Calculated properties

Calculations on a surface N atom (bonded to 2 H, and to C of the adsorbate; 1.8 Å above the adsorbate-free surface's top heavy atom) beside reacted HCHO (turned into CH4NO (with NH2 from the slab, on Si)) on β-Si3N4(0001) with 6.0 NH2 and 6.0 NH per nm² (coverage 0.67 per nm²) with PBEsol ΔSCF on r2SCAN+rVV10 geometries (remark: its lab check passed, but had no case like this; other products may be lower) yield a N 1s BE (vs. E<sub>vac</sub> of the adsorbate-free surface, one-point calibration to experiment) of 403.26 eV and a N 1s BE shift from the substrate signal of 2.71 eV.